DFT results

We ran r²SCAN on a neutral vacant silver site in Ag1 Cl3 Mg1 (space group R-3, rhombohedral) (supercell of 40 atoms) and found that its average outward breathing displacement of the defect's nearest neighbours is -0.067 Å and its largest host-atom relaxation distance is 2.430 Å.
We ran MS1 on In1 Ru2 Ta1 (space group P4/mmm, tetragonal) and found that its calculated E_gap (HOMO-LUMO) is 0.000 eV.
We ran CHGNet 0.3.0 (machine-learned potential) on Hf1 O6 Ta1 V1 (space group P4₂nm, tetragonal) and found that its B_0 is 195 GPa.
We ran HSE on Te substituting for P in chalcopyrite ZnGeP2 (space group I-42d) (1 in 16) (remark: doubtful: the cell isn't fully relaxed) and found that its calculated width of the largest electronic gap close to E_F is 1.686 eV and its calculated E_gap (HOMO-LUMO) is 0.000 eV. Measurements on undoped ZnGeP2 (chalcopyrite, I-42d) find a band gap of 2.2 eV (0 K, direct).
We ran rVV10 on tantalum-site titanium in 1T-tantalum(IV) sulfide (1 in every 9 substituted) and found that its substitution energy is -1.05 eV.
We ran r2SCAN+D3(BJ) on TaSSe (space group R3m) and found that its average volume per atom is 20.8 Å³/atom.
When Ca2 Cu3 (space group P-3m1, trigonal) is calculated with GGA-PBEsol, the lowest zone-centre optic mode frequency (negative when imaginary) is 84.82 cm^-1.
We ran r²SCAN on Mo3 Nb2 Ta1 (space group P2/m, monoclinic) and found that its average volume per atom is 16.7 Å³/atom.
When S5 Se3 Ta1 W3 (space group Cm, monoclinic) is calculated with r2SCAN+D3(BJ), the unit-cell edge length a is 25.72 Å, the b-axis lattice constant is 3.258 Å and the lattice constant c is 5.643 Å.
We ran r²SCAN on Fe1 Ru5 Si3 Ti3 (space group Imm2, orthorhombic) (remark: doubtful: the gap is so narrow that the bands may be inverted) and found that its m_e* is 0.45 mₑ.
When strontium nitride hydride (Sr₂NH) (space group R-3m, rhombohedral) is calculated with GW (G0W0@r2SCAN), the calculated E_gap is 2.58 eV.
When Sc2RhPd (space group P4/mmm) is calculated with MACE-MPA-0 (machine-learned potential) (remark: without LO-TO splitting), the highest optical phonon frequency at Γ is 243 cm^-1.
We ran r²SCAN on the (101) surface of Hf1 Si3 Ta4 (space group I4/mcm, tetragonal) (slab thickness = 11.3 Å) and found that its mean nearest-neighbor separation is 2.602 Å, its height difference between the highest and lowest nuclei in the film is 9.721 Å and its shortest interatomic distance d_min is 2.517 Å.
We ran rMS-RPBEl on a sheet of Hf2 S3 Ta1 Te3 (space group Cm, monoclinic) (thickness 1 layer) and found that its electronic density of states near the Fermi level (within about 0.2 eV) is 0.433 states/eV per atom.
We ran GGA-PBEsol on magnesium-site lithium in Ce1 Mg1 Ni4 (space group F-43m, cubic) (1 in every 8 substituted) and found that its unit-cell edge length a is 6.917 Å, its average distance from the dopant site to its 16 nearest neighbors is 2.882 Å and its atomic volume change ΔΩ/Ω_0 is -0.404 %.
When neutral hydrogen in an interstitial position in r-boron nitride (space group R3m, rhombohedral) (B-rich environment, 50 atoms per supercell) is calculated with r2SCAN+rVV10, the defect formation energy is 3.42 eV.